Simulation summary

[PBEsol] Ge at the Σ9 (114)[1-10] symmetric tilt grain boundary in bcc Mo, one solute atom per 0.84 nm² (remark: only its sign in r2SCAN was checked against measurements): Rice-Wang ΔW_sep per solute, most favorable free-surface site on either side of the fracture (< 0 embrittling) = -1.15 eV
[PBEsol] S substituting for Si at the coincidence interface of tetragonal MoSi2(110) with Si-terminated 3C-SiC(111), one solute atom per 0.71 nm², matched at 4:9 surface cells, rotated by 0.1°, SiC strained by -2% and -2.3% (remark: the same calculation in r2SCAN missed its lab check; an idealized interface, with no sites tried inside the SiC): Rice-Wang ΔW_sep per solute, solute retained on the cleaved MoSi2 surface (< 0 embrittling) = -0.09 eV
[r2SCAN] Si at the coincidence interface of Cu(111) with N-terminated WC-type TaN(0001), one solute atom per 0.66 nm², matched at 4:3 surface cells, rotated by 30°, TaN strained by -0.6% and -0.6% (remark: this method missed its lab check; an idealized interface, with no sites tried inside the TaN; the fracture surfaces are metastable): free-surface minus interface segregation energy per solute atom (Rice-Wang, negative = embrittling), with the solute on the Cu fracture surface = 0.05 eV, change in the Griffith work of interfacial separation due to the solute (solute on the Cu fracture surface) = 0.01 J m-2
[r2SCAN] Pd impurity at the Σ5 (310)[001] symmetric tilt grain boundary in face-centered cubic Cu, one solute atom per 0.81 nm² (remark: only its sign was checked against measurements): Rice-Wang change in work of separation per solute atom, solute left in its as-cleaved position (negative if embrittling) = 0.39 eV, solute-induced change in work of separation, without solute migration to a more stable surface site = 0.08 J m-2
[PBEsol] C11b-MoSi2 (103)[010] STGB with interstitial F, one solute atom per 0.99 nm² (remark: not checked against measurements): Rice-Wang ΔW_sep per solute, most favorable free-surface site on either side of the fracture (< 0 embrittling) = -4.69 eV
[PBEsol] interfacial N in the coincidence cell of Cu(111) on Ta-terminated trigonal Ta2N(0001), one solute atom per 0.72 nm², matched at 13:9 surface cells, rotated by 13.9°, Ta2N strained by -1.2% and -1.2% (remark: the same calculation in r2SCAN missed its lab check; an idealized interface, with no sites tried inside the Ta2N; the conductor would break within itself first): Rice-Wang ΔW_sep per solute, solute retained on the cleaved Ta2N surface (< 0 embrittling) = -1.82 eV
[r2SCAN] Ru-for-Al substitution at the Σ5 (310)[001] symmetric tilt grain boundary in NiAl of CsCl type, one solute atom per 0.78 nm² (remark: not checked against measurements; the host has moments that may be an artifact): Rice-Wang change in work of separation per solute atom, solute left in its as-cleaved position (negative if embrittling) = 0.59 eV, solute-induced change in work of separation, without solute migration to a more stable surface site = 0.12 J m-2, free-surface segregation energy ΔE_seg^FS in NiAl, relative to the solute on a substitutional bulk site, with the solute where cleavage leaves it (negative = segregation favored) = -0.06 eV
[PBEsol] F segregant at the N-terminated Cu(111)/TiN(111) coincidence interface, one solute atom per 0.66 nm², matched at 4:3 surface cells, rotated by 30°, TiN strained by -2.4% and -2.4% (remark: the same calculation in r2SCAN missed its lab check; an idealized interface, with no sites tried inside the TiN): free-surface minus interface segregation energy per solute atom (Rice-Wang, negative = embrittling), with the solute on the Cu fracture surface = -1.76 eV
[PBEsol] P_Cu substitutional defect at the (112) symmetric [1-10]-tilt grain boundary in θ-CuAl2, one solute atom per 0.83 nm² (remark: not checked against measurements; the fracture surfaces are metastable): Rice-Wang ΔW_sep per solute, most favorable free-surface site on either side of the fracture (< 0 embrittling) = -1.48 eV
[r2SCAN] H segregated at the Σ3 (111)[1-10] symmetric tilt grain boundary in fcc Ir, one solute atom per 0.77 nm² (remark: only its sign was checked against measurements): Rice-Wang change in work of separation per solute atom, solute left in its as-cleaved position (negative if embrittling) = -1.51 eV, solute-induced change in work of separation, without solute migration to a more stable surface site = -0.31 J m-2
[r2SCAN] S substituting for Al at the coincidence interface of Al3Sc(111) with O-terminated α-quartz SiO2(0001), one solute atom per 0.87 nm², matched at 3:4 surface cells, rotated by 30°, SiO2 strained by 1.7% and 1.7% (remark: this method missed its lab check; an idealized interface, with no sites tried inside the SiO2; the partner has distorted; a lower structure may exist; the conductor would break within itself first; the fracture surfaces are metastable; the bare oxygen-rich face may have a lower form): Rice-Wang ΔW_sep per solute, solute retained on the cleaved Al3Sc surface (< 0 embrittling) = -0.19 eV, ΔW_sep (solute on the Al3Sc fracture surface) = -0.04 J m-2
[r2SCAN] Si substituting for Ru at the Σ7 (321)[-111] symmetric tilt grain boundary in CsCl-type RuAl, one solute atom per 1.00 nm² (remark: not checked against measurements; the host has moments that may be an artifact): Rice-Wang ΔW_sep per solute, most favorable free-surface site on either side of the fracture (< 0 embrittling) = -1.51 eV, ΔW_sep (solute at its lowest-energy fracture-surface site) = -0.24 J m-2, E_seg^FS (substitutional in bulk RuAl → lowest-energy site on either fracture surface, negative = bound) = -2.66 eV